1. Rb3KH2F2 [I4/mmm], neutral vacant F site, 32-atom supercell, elemental reference states: r2SCAN+D3(BJ)-ATM (remark: doubtful: it includes the strain energy of another functional's geometry) formation energy 6.4 eV
2. TiTaSi2 [P-6m2], neutral vacant Ta site, 36-atom supercell, elemental reference states: optB88-vdW (remark: doubtful: it includes the strain energy of another functional's geometry) formation energy 1.4 eV
3. WMo3SSe7 [P3m1], neutral Cu interstitial, 36-atom cell, from the pure elements: PET-OMat-S (machine-learned potential) (remark: doubtful: it includes the strain energy of another functional's geometry) formation energy 1.3 eV
4. CdHgTe2 [Cm], neutral vacant Cd site (site 1 of 3), 36-atom supercell, elemental reference states: MACE-MPA-0+D3(BJ) (machine-learned potential) formation energy 1.1 eV
5. SnSi4C5 [P3m1], neutral vacant Si site (site 2 of 4), 40-atom supercell, elemental reference states: PBEsol formation energy 6.9 eV
6. InGaAl2O6 [R3], neutral antisite In on the Al sublattice (site 1 of 2), 40-atom supercell, elemental reference states: PBE formation energy 4.3 eV
7. MgAg6Zn [P4/mmm], neutral Mg self-interstitial, 32-atom supercell, elemental reference states: PBEsol formation energy 1.4 eV
8. hcp Re, neutral H interstitial, 48-atom supercell, elemental reference states: PET-OMAD-S (machine-learned potential) formation energy 0.1 eV
9. In2GaAs3 [Cm], neutral antisite As on the Ga sublattice, -1% biaxial (001) strain, 30-atom supercell, elemental reference states: PBE (remark: doubtful) formation energy 1.6 eV
10. Mo2Se3Te [P3m1], neutral Te self-interstitial, 24-atom supercell, elemental reference states: PET-OMat-S+D3(BJ) (machine-learned potential) (remark: doubtful: the cells may differ in a second way, such as a distortion that only some of them made, so their differences needn't come from the stated change) formation energy 3.4 eV
11. Ge3Si3N8 [R3], neutral vacant N site (next to 3 Si), 28-atom supercell, elemental reference states: SCAN (remark: doubtful: it includes the strain energy of another functional's geometry) formation energy 5.8 eV
12. graphite (C) [P63/mmc], neutral F interstitial, 36-atom cell, from the pure elements: rev-vdW-DF2 formation energy 0.6 eV
13. HfZrCrN3 [P3m1], neutral antisite Cr on the Zr sublattice, 36-atom supercell, elemental reference states: SevenNet-0 (machine-learned potential) formation energy 2.3 eV
14. TaNbN2 [Pm], neutral vacant N site (site 3 of 6), 24-atom supercell, elemental reference states: PBE formation energy 4.4 eV
15. NbMoS4 [P-6m2], neutral Nb-on-Mo antisite, 24-atom cell, from the pure elements: PBE (remark: doubtful: it includes the strain energy of another functional's geometry) formation energy -0.5 eV
16. NbSSe [P-6m2], neutral vacant Nb site (next to 6 Se), 24-atom supercell, elemental reference states: PBE+D3(BJ) formation energy 4.3 eV
17. Sb2Se3, neutral Sb-on-Se antisite (3-fold site) in a sheet, 35-atom cell, Se-rich: r²SCAN (remark: doubtful: it includes the strain energy of another functional's geometry) formation energy 1.8 eV
18. Ge5Si2 [P-1], neutral vacant Si site (next to 3 Ge and 1 Si), supercell of 28 atoms, under germanium-rich conditions: PBEsol formation energy 2.6 eV
19. Ge3C [R3m], neutral Ge-on-C antisite, 28-atom cell, Ge-rich: PBEsol (remark: doubtful: it includes the strain energy of another functional's geometry) formation energy -0.2 eV
20. Hf2Zr2C3N [R-3m], neutral antisite Hf on the Zr sublattice, 32-atom supercell, elemental reference states: PBEsol formation energy -0.1 eV
21. InAlSb2 [P-4m2], neutral vacant Al site, 32-atom supercell, elemental reference states: r²SCAN formation energy 3.0 eV
22. GeSi5N8 [R-3m], neutral Si vacancy (6-fold site), 28-atom cell, from the pure elements: r²SCAN (remark: doubtful: it includes the strain energy of another functional's geometry) formation energy 9.0 eV
23. CdZn5 [P-6m2], neutral vacant Zn site (site 2 of 3), supercell of 24 atoms, under cadmium-rich conditions: PET-OMAD-S (machine-learned potential) formation energy 0.3 eV
24. rock-salt MgS [Fm-3m], neutral S vacancy, 32-atom cell, Mg-rich: PBE+D3 (remark: doubtful: it includes the strain energy of another functional's geometry) formation energy 1.4 eV